PBEsol+D3 run on SnSi3S4Se4 [P1] (remark: doubtful) finished: hole mass (harmonic mean over directions) = 1.366 m_e
GGA-PBE run on Ge3C5 [P-43m] finished: hole mass (harmonic mean over directions) = 0.513 m_e, shear modulus (Hill average) = 176.4 GPa, Young's modulus (Hill average) = 411.5 GPa, highest zone-centre vibration of the computed cell = 814.2 cm⁻¹, energy of mixing from C and Ge in the Fd-3m structure = 681.2 meV/atom, Poisson's ratio (Hill average) = 0.167